clean (0001) facet of Ru, reaction C6H18NSi2* → CH2* + C5H16NSi2* at a full inhibitor layer of hexamethyldisilazane (bound by SiMe3(NHSiMe3) → Si2C6H18N* + ½ H2; 1.9 per nm²), lateral cell area: 1.57 nm²
functional: transition-state theory on r2SCAN+rVV10
remark: this method missed its lab check on layers' densities and losses; the products may lie far above their lowest places; with estimated vibrations
log10 of the reverse rate constant in s⁻¹ (250 °C): 7.4

($\bar{1}$11) facet of monoclinic HfO$_{2}$ bearing 2.3 terminal and 2.3 bridging hydroxyl (OH) groups per square nanometer, reaction O-H* + MoCl5 → O-MoCl4* + HCl (with that O pulled off the surface), 1.31 nm² slab cell, gas phase at 10 Pa
functional: transition-state theory on HSE06-D3(BJ)//r2SCAN+rVV10
remark: r2SCAN+rVV10 missed its lab check on sticking probabilities; a lower path may exist; other bonds change too; with estimated vibrations
log10 of the reverse rate constant in s⁻¹ (250 °C): -1.3
log10 of the reaction probability per collision (250 °C): 0.0

methyl-functionalized amorphous SiO$_{2}$ (model of SiOCH) with 2.8 Si-CH$_{3}$/nm² and 1.4 OH/nm², reaction O-H* + Ru(acac)2(CO)2 → O-Ru(acac)(CO)2* + Hacac (Ru(acac)2(CO)2 = bis(acetylacetonato)dicarbonylruthenium) at a full inhibitor layer of acetic acid (bound by AcOH + OH* → C2H3O2* + H2O; 0.7 per nm²), 1.45 nm² slab cell, gas phase at 10 Pa
functional: transition-state theory on r2SCAN+rVV10
remark: not checked against measurements; from a constrained structure, not a true saddle; one patch of a glass that a learned potential made; the slab may have a lower form; the top may be a constrained point on the way into the layer; with estimated vibrations
log10 of the reverse rate constant in s⁻¹ (250 °C): 8.3
log10 of the reaction probability per collision (250 °C): -17.7

bare cubic TaN(100), distorted, reaction Ru(acac)3 → Ru(acac)2* + acac* (Ru(acac)3 = tris(acetylacetonato)ruthenium), 1.54 nm² slab cell, gas phase at 10 Pa
functional: transition-state theory on r2SCAN+rVV10
remark: this method missed its lab check on sticking probabilities; from a constrained structure, not a true saddle; its electronic state is in doubt; the ideal slab's distortion is peculiar to this cell; with estimated vibrations
log10 of the reverse rate constant in s⁻¹ (250 °C): -11.2

clean (110) facet of Mo, reaction MoCl5 → MoCl4* + Cl* at a full inhibitor layer of pinacolborane (bound by HBpin → BC6H12O2* + ½ H2; 2.6 per nm²), 1.54 nm² slab cell, gas phase at 10 Pa
functional: transition-state theory on optB88-vdW//r2SCAN+rVV10
remark: not checked against measurements; each molecule is taken to wait as the bound ion; from a constrained structure, not a true saddle; other bonds change too; the top may be a constrained point on the way into the layer; with estimated vibrations
log10 of the reverse rate constant in s⁻¹ (400 °C): -13.5

(0001)-oriented hexagonal La$_{2}$O$_{3}$ with a hydroxyl-terminated surface carrying 10.0 OH sites per nm², reaction [C6H6N]* + HfCl4 → Cl* + [C6H6N]HfCl3 at a full inhibitor layer of aniline (bound by aniline + OH* → C6H6N* + H2O; 3.3 per nm²), 1.20 nm² slab cell, gas phase at 10 Pa
functional: transition-state theory on HSE06-D3(BJ)//r2SCAN+rVV10
remark: not checked against measurements; from a constrained structure, not a true saddle; in the adsorbed product the ligand only bridges to the surface; other bonds change too; the constraint may raise the top; the products lie above the transition state; the slab has a lower form; the surface has many forms, and lower ones may exist; with estimated vibrations
log10 of the reverse rate constant in s⁻¹ (250 °C): 4.4

native oxide of Co metal (wurtzite CoO(0001) model, 5.7 bridging OH groups per nm²), reaction [C4H9S]* + MoCl5 → Cl* + [C4H9S]MoCl4 at a full inhibitor layer of butanethiol (bound by BuSH + OH* → C4H9S* + H2O; 5.7 per nm²), 1.40 nm² slab cell, gas phase at 10 Pa
functional: transition-state theory on HSE06-D3(BJ)//r2SCAN+rVV10
remark: not checked against measurements; from a constrained structure, not a true saddle; in the adsorbed product the ligand only bridges to the surface; its electronic state is in doubt; other bonds change too; the top may be a constrained point on the way into the layer; with estimated vibrations
log10 of the reverse rate constant in s⁻¹ (400 °C): 6.1

pristine TiN(100), reaction [C5H7O2]* + Zr(NMe2)4 → NMe2* + [C5H7O2]Zr(NMe2)3* (Zr(NMe2)4 = tetrakis(dimethylamido)zirconium) at a full inhibitor layer of acetylacetone (enol) (bound by Hacac → C5H7O2* + ½ H2; 3.4 per nm²), less one molecule per cell,, 1.78 nm² slab cell, gas phase at 10 Pa
functional: transition-state theory on r2SCAN+rVV10
remark: not checked against measurements; from a constrained structure, not a true saddle; other bonds change too; the top may be a constrained point on the way into the layer; with estimated vibrations
log10 of the reverse rate constant in s⁻¹ (250 °C): -0.5

clean (111) facet of Cu, reaction [C2H3O2]* + HfCp2Me2 → Me* + [C2H3O2]Hf(C5H5)2Me* (HfCp2Me2 = bis(cyclopentadienyl)dimethylhafnium) at a full inhibitor layer of acetic acid (bound by AcOH → C2H3O2* + ½ H2; 6.7 per nm²), 1.48 nm² slab cell, gas phase at 10 Pa
functional: transition-state theory on optB88-vdW//r2SCAN+rVV10
remark: not checked against measurements; a product has no bond to the surface, and might desorb; with estimated vibrations
log10 of the reverse rate constant in s⁻¹ (250 °C): -7.4

clean (0001) facet of Co, reaction C2H3O2* → C2H3O* + O* at a full inhibitor layer of acetic acid (bound by AcOH → C2H3O2* + ½ H2; 6.8 per nm²), lateral cell area: 1.47 nm²
functional: transition-state theory on optB88-vdW//r2SCAN+rVV10
remark: r2SCAN+rVV10 missed its lab check on layers' densities and losses; other bonds change too; the products may lie far above their lowest places; with estimated vibrations
log10 of the reverse rate constant in s⁻¹ (250 °C): 12.2

amorphous MoO$_{3}$ surface bearing 4.1 OH groups per square nanometer, a model of the native oxide on Mo metal, reaction Ru(EtCp)2 → C14H17Ru* + H* (by C-H scission; Ru(EtCp)2 = bis(ethylcyclopentadienyl)ruthenium) at a full inhibitor layer of acetic acid (bound by AcOH + OH* → C2H3O2* + H2O; 4.1 per nm²), 1.46 nm² slab cell, gas phase at 10 Pa
functional: transition-state theory on optB88-vdW//r2SCAN+rVV10
remark: not checked against measurements; a structure isn't fully relaxed; one patch of a glass that a learned potential made; other bonds change too; the reference layer relaxed to a lower form; with estimated vibrations
log10 of the reverse rate constant in s⁻¹ (250 °C): 9.9

amorphous Al2O3 with 7.2 OH per nm², carrying the product of O-H* + Ru(EtCp)(dmpd) → O-Ru(EtCp)* + Hdmpd, reaction Ru(EtCp)* + H2 → RuH(EtCp)* + H* (with that H on an atom that held the fragment), 1.11 nm² cell, gas at 10 Pa
functional: transition-state theory on rev-vdW-DF2//r2SCAN+rVV10
remark: not checked against measurements; one patch of a glass that a learned potential made; the slab has a lower form
log10 of the reverse rate constant in s⁻¹ (250 °C): 10.1

Cu2O(100) with 5.6 bridging OH per nm² (a model of copper's native oxide), carrying the product of O-H* + CoCp2 → O-Co(C5H5)* + CpH, reaction Co(C5H5)* + H2 → CoH(C5H5)* + H* (with that H on an atom that held the fragment), 1.43 nm² cell, gas at 10 Pa
functional: transition-state theory on HSE06-D3(BJ)//r2SCAN+rVV10
remark: not checked against measurements; a spin crossing wasn't calculated; the precursor's own reaction is doubtful
log10 of the reverse rate constant in s⁻¹ (250 °C): 1.9

amorphous Si$_{3}$N$_{4}$ surface with 4.3 NH$_{2}$ nm⁻² and 4.3 NH nm⁻², reaction CCTBA → Co2(CO)5(C6H10)* + CO (CCTBA = dicobalt hexacarbonyl tert-butylacetylene), 1.16 nm² slab cell, gas phase at 10 Pa
functional: transition-state theory on ωB97M-V//r2SCAN+rVV10
remark: r2SCAN+rVV10 missed its lab check on sticking probabilities; a lower, reacted state exists; its edge-sharing tetrahedra may be unusually reactive; its electronic state is in doubt; one patch of a glass that a learned potential made; the reference surface relaxed to a lower form; the slab has a lower form
log10 of the reverse rate constant in s⁻¹ (250 °C): 7.7
log10 of the reaction probability per collision (250 °C): -7.2

clean (110) facet of W, reaction MoCl5 → MoCl4* + Cl* at a full inhibitor layer of phenylphosphonic acid (bound by PhPO3H2 → PC6H6O3* + ½ H2; 2.0 per nm²), less one molecule per cell,, 1.48 nm² slab cell, gas phase at 10 Pa
functional: transition-state theory on r2SCAN+rVV10
remark: not checked against measurements; from a constrained structure, not a true saddle; other bonds change too; with estimated vibrations
log10 of the reverse rate constant in s⁻¹ (400 °C): 10.4

Cl/Si(100)-(2×1) at one Cl per dimer atom, reaction RuO4 → RuO3* + O* (opening one of the surface's Si-Si bonds, with one of its O inserted into a bond of the surface), 1.18 nm² slab cell, gas phase at 10 Pa
functional: transition-state theory on HSE06-D3(BJ)//r2SCAN+rVV10
remark: r2SCAN+rVV10 missed its lab check on sticking probabilities; a higher saddle may lie on the way; a lower, reacted state exists; a structure isn't fully relaxed; the product isn't quite the equation's
log10 of the reverse rate constant in s⁻¹ (250 °C): 7.4

clean (111) facet of Ir, reaction Ru(EtCp)2 → Ru(EtCp)* + EtCp* (Ru(EtCp)2 = bis(ethylcyclopentadienyl)ruthenium), 1.02 nm² slab cell, gas phase at 10 Pa
functional: transition-state theory on optB88-vdW//r2SCAN+rVV10
remark: r2SCAN+rVV10 missed its lab check on sticking probabilities; a higher saddle may lie on the way; crowded by its periodic images
log10 of the reverse rate constant in s⁻¹ (250 °C): 4.0
log10 of the reaction probability per collision (250 °C): 0.0

bare W$_{2}$N(001) (tetragonal, β-Mo$_{2}$N-type), reaction Ru(EtCp)2 → C14H17Ru* + H* (by C-H scission, on the surface's metal atoms; Ru(EtCp)2 = bis(ethylcyclopentadienyl)ruthenium), 1.46 nm² slab cell, gas phase at 10 Pa
functional: transition-state theory on optB88-vdW//r2SCAN+rVV10
remark: r2SCAN+rVV10 missed its lab check on sticking probabilities; crowded by its periodic images; its electronic state is in doubt; the slab has a lower form
log10 of the reverse rate constant in s⁻¹ (250 °C): 6.6
log10 of the reaction probability per collision (250 °C): 0.0

hydroxylated wurtzite ZnO(0001) (5.6 bridging OH/nm²), reaction C6H6N* + H* → aniline at a full inhibitor layer of aniline (bound by aniline + OH* → C6H6N* + H2O; 4.9 per nm²), lateral cell area: 1.44 nm²
functional: transition-state theory on optB88-vdW//r2SCAN+rVV10
remark: r2SCAN+rVV10 missed its lab check on layers' densities and losses; the polar slab has an unscreened field
log10 of the reverse rate constant in s⁻¹ (250 °C): 5.8
Arrhenius activation energy of desorption of the gaseous product (250 °C): 0.81 eV
log10 of the rate constant of desorption of the gaseous product in s⁻¹ (250 °C): 10.0

clean (111) facet of Pt, reaction MoCl5 → MoCl4* + Cl* at a full inhibitor layer of butanal (bound by butanal → C4H7O* + ½ H2; 5.4 per nm²), 1.67 nm² slab cell, gas phase at 10 Pa
functional: transition-state theory on r2SCAN+rVV10
remark: not checked against measurements; a product has no bond to the surface, and might desorb; the inhibitors move aside, over an unknown barrier; the reference layer relaxed to a lower form; with estimated vibrations
log10 of the reverse rate constant in s⁻¹ (400 °C): 5.6